Computed values

crystal & symmetry & case & theory & result \\
\hline
AuHg4 & I4/m & - & r2SCAN+SOC & DOS near EF (about ±0.2 eV) 0.339 states/eV per atom \\
TaVTi2Se8 & P-1, no. 2 & lattice fixed to that of TaVSn2Se8 & HISS & magnetic moment 0.17 Bohr magnetons per atom \\